We ran LDA on wurtzite-structure AlN containing 8.33 at.% calcium and 8.33 at.% silicon relative to total cations (Al40Ca4Si4N48 SQS (one configuration), (0001) film strained biaxially by -3%, homogeneous +P to -P or reverse switching through the layered hexagonal structure) (remark: not checked against measurements) and found that its energy offset of the reversed-polarization state from the starting state, without dopant migration is 0.7 meV per formula unit and its spontaneous polarisation along c, taken as half the switched charge is 149.0 μC/cm2.
We ran transition-state theory on rev-vdW-DF2//r2SCAN+rVV10 on the reaction MoCl5 → MoCl5* (between the inhibitors) at a full inhibitor layer of butanethiol (bound by BuSH → C4H9S* + ½ H2; 5.7 per nm²), less one molecule per cell, on bare Ru(0001) (1.57 nm² cell, gas at 10 Pa) (remark: not checked against measurements; from a constrained structure, not a true saddle; the adsorbed precursor is ionized, so this holds only at about one per cell; the inhibitors move aside, over an unknown barrier; the top may be a constrained point on the way into the layer; with estimated vibrations) and found that its log10 of the net turnover frequency in s⁻¹ at 250 °C, neglecting competing reactions is 4.1, its log10 of the net turnover frequency in s⁻¹ at 400 °C, neglecting competing reactions is 4.1 and its log10 of the net turnover frequency in s⁻¹ at 550 °C, neglecting competing reactions is 2.9.